Nickel atoms randomly occupying ruthenium lattice sites in Ru (ruthenium) (P6_3/mmc) (3.1 defects per 100 lattice sites) was studied in PBEsol, where its minimum interatomic distance r_min for Ni-Ni pairs equals 2.62 angstrom, its minimum interatomic distance r_min for Ni-Ru pairs equals 2.59 angstrom and its minimum interatomic distance r_min for Ru-Ru pairs equals 2.59 angstrom.

the SiHCl3* → SiHCl2* + Cl* step on Ni-terminated δ-Ni2Si (100) (indexed with b < a < c) bearing a precoverage of 22.9 Ni per square nanometre (slab area 1.05 × 10⁻¹⁴ cm² per cell) was studied in optB88-vdW//rev-vdW-DF2 (remark: the same calculation in rev-vdW-DF2 missed its lab check on clean surfaces' barriers; the saddle is mainly another motion than the bond's breaking), where its reverse activation barrier from the separately adsorbed products equals 2.26 eV and its transition-state energy relative to the gas-phase reactant equals -0.83 eV.

Within HSE06 on r2SCAN+rVV10 geometries, HfS2 (P-3m1) with Br on 2.08% of the S sites (6.2×10²⁰ cm⁻³) (bulk layered crystal, periodic array of neutral dopants, at the undoped r2SCAN+rVV10 lattice, no spin-orbit coupling) (remark: this method missed its lab check) is found to have a c-axis electron conductivity mass of the pristine host under equivalent rigid-band n-type doping of 3.99 m_0 and a conductivity effective mass perpendicular to c (pristine host, rigid-band model, same electron density) of 0.468 m_0.

Within ωB97M-V/SMD//B3LYP-D4, the aqueous cleavage of the Ge-N bond of Ge(OH)3-NHGeH3 (a cluster model of germanium oxynitride) by H2O2 (keeping its O-O bond) (3 further explicit waters, etchant at 1 mol/L, associative path) (remark: this method missed its lab check) is found to have a G_rel of the reactant complex (RC) at 25 °C, with the infinitely separated reactants set to zero of 19.1 kJ/mol, a free energy of TS1 with respect to the isolated reactants at 25 °C (Ge–O formation with 2 H transfers) of 50.4 kJ/mol, a Gibbs free energy of the first intermediate (adduct) relative to the separated reactants at 25 °C of -3.8 kJ/mol, a ΔG‡ of TS2 measured from the separated reactants at 25 °C (Ge–O formation with 3 H transfers) of 49.5 kJ/mol, a ΔG of the second intermediate vs. separated reactants (adduct, 25 °C) of 19.0 kJ/mol and a G(TS3, Ge-O breaking) − ΣG(isolated reactants) at 25 °C of 26.7 kJ/mol.

the reaction Al(iPr-amd)Cl* → Al(iPr-amd)* + Cl* on Al/Cu-terminated θ-CuAl2(101) (iPr-amd: N,N'-diisopropylacetamidinate) was studied in rev-vdW-DF2 (remark: this method missed its lab check), where its forward activation barrier from the adsorbed reactant equals 0.30 eV.

The reaction O-SiH(NMe2)2* + H2O → O-SiH(NMe2)(OH)* + HNMe2 (co-reactant's ligand exchange; following O-H* + SiH(NMe2)3 → O-SiH(NMe2)2* + HNMe2; the grafted Si is bonded to one O of the surface) on non-crystalline InGaZnO4 bearing 6.9 surface OH groups per nm² (simulation box cross-sectional area: 1.16 nm2) was studied in r2SCAN+rVV10 (remark: one patch of a glass that a learned potential made), where its d(Si–O) of the new bond in the product equals 1.67 angstrom and its d(H–O) of the new bond in the product equals 0.97 angstrom.

Within r2SCAN ΔSCF on r2SCAN+rVV10 geometries, a Si atom (in C5H12CuSi; bonded to 4 C) of the adsorbed product of the step O-H* + Cu(hfac)(vtms) → O-Cu(vtms)* + Hhfac (vtms = vinyltrimethylsilane) on monoclinic HfO2(-111) hydroxylated to 2.3 bridged and 2.3 terminal OH groups/nm² (coverage 0.76 × 10¹⁴ cm⁻²) (remark: its lab check passed, but had no case like this; the product may have lower forms) is found to have a Si 2p3/2 binding energy (referenced to the vacuum level of the adsorbate-free surface, calibrated to one measured line) of 105.38 eV.

Lithium replacing gallium in zincblende gallium phosphide (F-43m) (charge -1, spin 1/2, about C3v symmetry, nucleus: Ga with 4 P at 2.31 to 2.38 Å, 4.6 Å from the atom with the most spin, mean of 6 alike) was studied in r2SCAN on HSE06 geometries (remark: the isotropic part lacks core polarization; in a test radical the isotropic part was over 25% off the all-electron value), where its isotropic hf interaction constant a of ⁶⁹Ga equals -7.99 MHz and its ⁶⁹Ga anisotropic hyperfine parameter b (A∥ = a + 2b) equals -0.26 MHz.

Within BEEF-vdW on rev-vdW-DF2 geometries, an ordered monolayer of the amine C18H39N (R-NH2 → RNH2*, R = octadecyl) on uncoated GaN(10-10) substrate (molecular coverage 4.06 nm⁻², 2 per periodic cell) (remark: this kind of calculation missed its lab check; such changes were mostly too negative; protons moved, so the layer isn't quite the equation's product) is found to have a work function change upon coating (vacuum level shift, no band bending) of -1.59 eV.

Within r2SCAN+rVV10, the reaction GeH3SiH3(g) → GeH2SiH3* + H* (dissociative adsorption) at the two atoms of one dimer (bare Ge and bare Ge) on clean Ge(001)-2×1 (2.56 nm² cell) is found to have a formed Ge-Ge bond length in the final state (FS) of 2.42 angstrom and a d(H-Ge) of the new bond, product of 1.54 angstrom.

Within r2SCAN+rVV10, the initially bare hexagonal La2O3(0001) surface with 2 Cl in place of each of 3.3 O per nm² (periodic surface cell, 1.20 nm² in area) (remark: a rebuilt layer, which a real surface needn't reach) is found to have a VBM of the upper half of the slab vs. vacuum of -7.46 eV and a LUMO energy of the top half of the slab with respect to the vacuum level of -3.72 eV.

Within HSE06, an oxygen–titanium defect pair (O(i)–Ti(In)) in bixbyite indium oxide (Ia-3) (charge +2, spin 1/2, on the In site with 6 O at a mean 2.19 Å, about C1 symmetry, nucleus: Ti with 7 O at 1.91 to 2.13 Å, part of the defect, 2.13 Å from the atom with the most spin) (remark: not checked against measurements) is found to have an e²qQ/h of ⁴⁷Ti of 24.5 MHz and a quadrupole asymmetry parameter of 0.55.

Within RPBE on r2SCAN geometries, chromium replacing nickel in NiAl (nickel monoaluminide) (Pm-3m) (remark: not checked against measurements) is found to have a solution energy of Cr relative to bulk Cr and bulk Ni of 1.61 eV.

a bilayer of WSSe (Se-W-S from the bottom) on WSSe (S-W-Se from the bottom) with its upper layer shifted 1/6 of the cell's long diagonal from AbA AbA stacking (at -4% biaxial strain, sites lettered from the bottom, anions in capitals, AbA BcB is at 1/3) was studied in r2SCAN+rVV10 (remark: not checked against measurements), where its total energy referenced to the AbA BcB-stacked structure equals 32.66 meV per unit cell, its spacing of the atomic planes bounding the van der Waals gap equals 3.650 angstrom and its potential step ΔV (upper minus lower vacuum) equals -3.6 mV.

The V_Au–S complex in AuAl2 (purple plague) (Fm-3m) (sulfur with 8 Al in its first coordination shell) was studied in r2SCAN (remark: not checked against measurements; the lowest interstitial has a host atom off its site, which may take a high barrier to reach; in the undisturbed crystal it would dissolve less, bind to vacancies more strongly and perhaps move faster), where its interstitial S–vacancy binding energy without zero-point correction (positive = attractive) equals 3.40 eV and its ZPE-corrected binding energy of interstitial sulfur to the vacancy (positive for attraction) equals 3.42 eV.

The O atom (of those within 4 Å) whose 1s level changes most at an O vacancy (charge +2) in amorphous 3:1:2 indium-gallium-zinc oxide was studied in r2SCAN with a full core hole (remark: such values missed their lab check; a learned potential made the glass; some sites aren't minima in HSE06; some sites include a lasting rearrangement of the glass), where its mean of 29 site-resolved O K-edge NEXAFS onsets (threshold of 0.25 Mb, spectra broadened by 1 eV and calibrated to the experimental peak of ZnO) equals 531.71 eV, its lowest O K-edge XAS onset energy among 29 sites (at a cross section of 0.25 Mb, broadened by 1 eV, aligned to the experimental ZnO peak) equals 530.54 eV, its O K-edge onset (σ = 0.25 Mb, 1 eV broadening, calibrated to expt. ZnO peak, max. of 29 sites) equals 532.68 eV, its 1σ scatter of the O K-edge XAS onset over 29 sites equals 0.52 eV, its onset energy E_onset of the O K absorption edge at 0.25 Mb (average of the 6 sites with a first coordination shell of 2 In, 1 Ga and 1 Zn, 1 eV broadening, calibrated against the measured ZnO peak) equals 531.95 eV and its photon energy at which the O K-edge cross-section first reaches 0.25 Mb, averaged over the 5 sites bonded to 2 In and 2 Zn (1 eV broadening, calibrated to the measured ZnO peak) equals 531.45 eV.